1. Cr2MnFe (P4/mmm): LAK (remark: doubtful: it includes the strain energy of another functional's geometry) formation energy from the elements 0.75 eV per atom
2. ordered PbTe$_{0.5}$S$_{0.5}$ (P4/mmm), +3.6% shear strain between [110] and [001]: PET-OMAD-S (machine-learned potential) strain energy 1.213 meV/atom, shearing stress 0.368 GPa
3. normal spinel Mg2SnO4 (Fd-3m): MACE-MPA-0 (machine-learned potential) formation energy from the elements -2.38 eV per atom
4. Co$_{2}$Fe$_{2}$N (P4/mmm): DFT (PBE) atomic volume 10.6 Å3/atom